When Mg at the Si position (MgSi) in SiTa₂ [I4/mcm, No. 140] (x_Mg = 25%) is calculated with HSE12s, the density of states within about 0.4 eV of the Fermi level is 0.472 states/eV per atom.

We ran SevenNet-l3i5 (machine-learned potential) on Mg2ZnO3 [Cmc21] and found that its volume is 12 Å³/atom.

We ran HSE06 on the (010) surface of Al2BAs3 [Imm2] (11.4 Å film) and found that its calculated smallest direct gap is 1.497 eV.

We ran PBEsol on a neutral Ba vacancy in BaAl2O4 [Ama2] (42-atom cell) and found that its net spin moment of the cell is 1.997 μB and its largest spin moment on one atom is 0.205 μB.